DFT results

Mo(110) with 8.0 F/nm² on the terrace, etch step *MoOF2 + *F → MoOF3(g) (the Mo is an adatom, and takes F from the terrace), 1.12 nm² surface cell; rev-vdW-DF2//r2SCAN+rVV10 (remark: not checked against measurements; a structure isn't fully relaxed); ΔE_rxn (to adsorbed products) 0.21 eV; ΔEr to the lowest-energy adsorbed product found -0.13 eV
OH-terminated amorphous Al2O3 (7.2 OH nm⁻²), reaction O-H* + MoCl5 → O-MoCl4* + HCl at a full inhibitor layer of methanesulfonic acid (bound by MeSO3H + OH* → CH3SO3* + H2O; 3.6 per nm²), 1.11 nm² supercell; r2SCAN+rVV10 (remark: not checked against measurements; a surface atom is drawn up, over an unknown barrier; one patch of a glass that a learned potential made; other bonds change too; the slab has a lower form); ΔE, separated reactants → adsorbed products -0.14 eV; ΔEr for non-interacting reactants going to non-interacting products -0.77 eV
the reaction CH2CO* → CH2C* + O* on Ru(10-15); RPBE//rev-vdW-DF2 (remark: not checked against measurements); reaction energy at infinite separation of the adsorbed species -1.12 eV
hydroxylated monoclinic ZrO2(-111), with 4.5 bridging OH per nm², reaction O-H* + Hf(NMe2)4 → O-Hf(NMe2)3* + HNMe2 (Hf(NMe2)4 = tetrakis(dimethylamido)hafnium) at a full inhibitor layer of butanethiol (bound by BuSH + OH* → C4H9S* + H2O; 3.0 per nm²), less one molecule per cell,, 1.33 nm² cell; ωB97M-V//r2SCAN+rVV10 (remark: not checked against measurements; the separated products may be too high); ΔEr for non-interacting reactants going to non-interacting products -1.07 eV
reaction Ir(cod)(Cp)* + O* → Ir(cyclo[CCHCHCHCH])(cod)* + OH* on Ir(111), cod: 1,5-cyclooctadiene; r2SCAN+rVV10//rev-vdW-DF2 (remark: this method puts whole depositions too far uphill); reaction energy at infinite separation of the adsorbed species -2.85 eV
CNH2* dissociation into NH2* and C* on the Si-terminated Mo3Si(110) surface; RPBE//rev-vdW-DF2 (remark: not checked against measurements); reaction energy at infinite separation of the adsorbed species 0.11 eV
the reaction C2H5* + O* → CH3CH* + OH* on Rh(211); rev-vdW-DF2 (remark: not checked against measurements); reaction energy at infinite separation of the adsorbed species -0.32 eV
reaction SiC* → C* + Si* on Ru/Si-terminated CsCl-type RuSi(110); r2SCAN+rVV10//rev-vdW-DF2 (remark: not checked against measurements); reaction energy at infinite separation of the adsorbed species 0.17 eV
amorphous InGaZnO4 with 6.9 OH per nm², reaction O-H* + Hf(NMe2)4 → O-Hf(NMe2)3* + HNMe2 (first ligand exchange), 1.16 nm² cell; r2SCAN+rVV10 (remark: not checked against measurements; one patch of a glass that a learned potential made); energy change on going from the separated reactants to the separated products -1.57 eV; energy change from the separated reactants to the separated products, at the energetically preferred site found -2.52 eV; energy of the adsorbed products relative to the separated reactants, before desorption -2.57 eV; energy needed to release the adsorbed product into the gas phase 1.00 eV
OH-terminated amorphous HfO2 (6.7 OH nm⁻²), reaction O-H* + HfCp2Me2 → O-Hf(C5H5)2Me* + CH4 (HfCp2Me2 = bis(cyclopentadienyl)dimethylhafnium) at a full inhibitor layer of acetylacetone (enol) (bound by Hacac + OH* → C5H7O2* + H2O; 3.3 per nm²), less one molecule per cell,, 1.19 nm² supercell; rev-vdW-DF2//r2SCAN+rVV10 (remark: not checked against measurements; one patch of a glass that a learned potential made); ΔE, separated reactants → adsorbed products 0.79 eV
the reaction CoH(PF2)(PF3)* → CoH(PF3)* + PF2* on Al/Co-terminated CoAl(110); RPBE//rev-vdW-DF2 (remark: this method puts whole depositions too far uphill; a ligand is bound by another atom than usual; the program warned about an electronic state); reaction energy at infinite separation of the adsorbed species 0.17 eV
dried non-crystalline SiO2 featuring exposed, strained Si sites and free OH groups at an areal density of 1.4 nm⁻², reaction PH2(tBu) → PH2* + tBu* (opening one of the surface's Si-O bonds; PH2(tBu) = (tert-butyl)phosphine), 1.45 nm² supercell; ωB97M-V//r2SCAN+rVV10 (remark: not checked against measurements; one patch of a glass that a learned potential made; the slab has a lower form); E(adsorbed products) − E(separated reactants), with the surface annealed -0.95 eV
the reaction C2H5* → CH3CH* + H* on Al-terminated RuAl(100); r2SCAN+rVV10//rev-vdW-DF2 (remark: not checked against measurements); reaction energy at infinite separation of the adsorbed species 1.10 eV
the reaction NH3* + I* → NH2* + HI* on Al-terminated γ-TiAl(110); optB88-vdW//rev-vdW-DF2 (remark: not checked against measurements); reaction energy at infinite separation of the adsorbed species 1.01 eV
a-SiCN:H with 39 at.% H (modeled as Si36N22C28H54), reaction Si-H + H2 → Si-H + H2 of one molecule with one Si-H bond, single site chosen for low TS energy, bond length: 1.49 Å, attacked Si coordination: 1 H + 2 N + 1 C, leaving H coordination: 1 Si; r2SCAN+rVV10 (remark: this method missed its lab check on reaction energies; the glass is a bond-switching model; an exchange, so it measures only a rearrangement of the glass); ΔE_rxn (vs. free molecule + empty glass, by-product removed to the gas phase, negative = favourable) 0.00 eV
the reaction AlH(CH3)2* → Al(CH3)2* + H* on Al-terminated θ-CuAl2(001) precovered with 2.2 acac per nm², 1.83 nm² cell, acac: acetylacetonate; rev-vdW-DF2 (remark: this method puts whole depositions too far uphill; the surface itself rearranges; the layer rearranges into a lower form than its reference; the layer has a lower arrangement that the search missed); reaction energy at infinite separation of the adsorbed species 0.05 eV
elementary step MoO(OH)* + * → MoO* + OH* on Si-terminated Mo5Si3(110); r2SCAN+rVV10//rev-vdW-DF2 (remark: this method puts whole depositions too far uphill); reaction energy at infinite separation of the adsorbed species 0.26 eV
bare TiN(100), reaction iPrOH → C3H7O* + H* (by C-H scission, on the surface's metal atoms; iPrOH = isopropanol), 1.16 nm² cell; r2SCAN+rVV10 (remark: not checked against measurements); E(adsorbed products) − E(separated reactants), with the surface annealed -0.39 eV
bare W(110) surface, reaction HfCl4 → HfCl3* + Cl* at a full inhibitor layer of butanoic acid (bound by nPrCOOH → C4H7O* + O* + ½ H2; 4.0 per nm²), 1.48 nm² supercell; optB88-vdW//r2SCAN+rVV10 (remark: not checked against measurements; the inhibitors move aside, over an unknown barrier); ΔE, separated reactants → adsorbed products -0.91 eV
reaction Ti(N(CH3)2)3* → Ti(N(CH3)2)2* + N(CH3)2* on Si-terminated C49-TiSi2(021) (axes a < c < b); optB88-vdW//rev-vdW-DF2 (remark: this method puts whole depositions too far uphill); reaction energy at infinite separation of the adsorbed species -0.58 eV
elementary step cyclo[C(O)CH2CH2CHCHCH2CH2CH]* + O* -> cyclo[C(O)CH2CHCHCHCH2CH2CH]* + OH* on the Cu(111) surface; rev-vdW-DF2 (remark: not checked against measurements); reaction energy at infinite separation of the adsorbed species -0.23 eV
reaction Mo((CH3)3CN)2(N(CH3)2)2(NH)* → Mo((CH3)3CN)2(HN(CH3)2)(N(CH3)2)N* on Mo/N-terminated β-Mo2N(001); optB88-vdW//rev-vdW-DF2 (remark: this method puts whole depositions too far uphill); reaction energy at infinite separation of the adsorbed species 0.11 eV
CHCHCCC* → CHCHC* + C2* on Ni/Si-terminated NiSi(111); optB88-vdW//rev-vdW-DF2 (remark: not checked against measurements); reaction energy at infinite separation of the adsorbed species -0.10 eV
hydroxylated tetragonal SrTiO3(001), SrO-ended, with 3.3 OH that bridge two Sr and 3.3 lattice OH per nm², etch step *Sr + *OH + HCl(g) → *Sr-Cl + H2O(g) (HCl turning OH into H2O, with its Cl going to Sr), 1.21 nm² surface cell; ωB97M-V//r2SCAN+rVV10 (remark: not checked against measurements; the surface is metastable, as it has a lower form); energy change of reaction, separated reactants to products after desorption -0.57 eV; most favorable ΔEr among the sites examined, with reactants and products both at infinite separation -1.15 eV; ΔE from separated reactants to adsorbed products, prior to desorption -1.75 eV
Si(100)-(2×1):F with one F on each dimer atom, etch step (*Ge)SiF3 + *Ge-F → *Ge + *Ge + SiF4(g) (SiF4 leaving, with a neighbour's F; once the site has reacted with 2 F2; Ge in place of three of the site's Si neighbours), 1.18 nm² surface cell; rev-vdW-DF2//r2SCAN+rVV10 (remark: r2SCAN+rVV10 missed its lab check on desorption); reaction energy to the separated products -0.44 eV; energy of the desorbed gaseous product relative to its adsorbed state 0.30 eV
otherwise hydrogen-covered AlN(0001) surface, reaction Al(CH3)3(g) + NH2* → NH(Al(CH3)2)* + CH4(g) (exchange with a surface group; the two bonds swap partners) at a surface Al atom, 75% H coverage of the top-layer atoms, H bonded to a neighbouring Al, lateral cell area 1.00 nm²; ωB97M-V//r2SCAN+rVV10 (remark: not checked against measurements; the surface rearranged as it relaxed); energy change on going from the separated reactants to the separated products -1.68 eV
fluorinated silicate glass (SiOF) containing 7 at.% F (Si36F8O68 cell), reaction Si-O + HCl → Si-Cl + H-O of one molecule with one Si-O bond, local geometry of one site selected for a low transition state: Si–O 1.62 Å, Si–O–Si 131°, 4 O nearest neighbours at the attacked Si, 2 Si at the leaving O; r2SCAN+rVV10 (remark: this method missed its lab check on reaction energies; the glass is a bond-switching model); net reaction energy E_rxn (reference: molecule in vacuum and empty glass matrix, negative values favorable) 0.68 eV
SiCl3F(ads) → SiCl3(ads) + F(ads) on hexagonal MoSi2(10-11) (Si termination); r2SCAN+rVV10//rev-vdW-DF2 (remark: not checked against measurements); reaction energy at infinite separation of the adsorbed species -0.21 eV
the reaction CH2CC* → CHCC* + H* on Si-terminated CoSi2(111); optB88-vdW//rev-vdW-DF2 (remark: not checked against measurements); reaction energy at infinite separation of the adsorbed species 0.42 eV
CH3NC(CH3)(O)NCH3* dissociation into CH3NC(CH3)O* and CH3N* on Ni(111); optB88-vdW//rev-vdW-DF2 (remark: not checked against measurements); reaction energy at infinite separation of the adsorbed species -1.77 eV
a-Si3N4 surface bearing 4.3 NH2 groups and 4.3 NH groups per nm², reaction [C2H3O2]* + Ru(C6H6)(chd) → [C2H3O2]Ru(C6H6)* + chd (Ru(C6H6)(chd) = (benzene)(1,3-cyclohexadiene)ruthenium) at a full inhibitor layer of acetic acid (bound by AcOH + NH2* → C2H3O2* + NH3; 4.3 per nm²), 1.16 nm² supercell; optB88-vdW//r2SCAN+rVV10 (remark: not checked against measurements; its edge-sharing tetrahedra may be unusually reactive; one patch of a glass that a learned potential made; the slab has a lower form); ΔEr for non-interacting reactants going to non-interacting products 1.28 eV
amorphous WO3 with 4.1 OH per nm² (a model of tungsten's native oxide), reaction O-H* + Ru(EtCp)2 → O-Ru(EtCp)* + EtCpH (Ru(EtCp)2 = bis(ethylcyclopentadienyl)ruthenium) at a full inhibitor layer of acetic acid (bound by AcOH + OH* → C2H3O2* + H2O; 3.4 per nm²), less one molecule per cell,, 1.46 nm² cell; optB88-vdW//r2SCAN+rVV10 (remark: not checked against measurements; one patch of a glass that a learned potential made); ΔE, separated reactants → adsorbed products -0.24 eV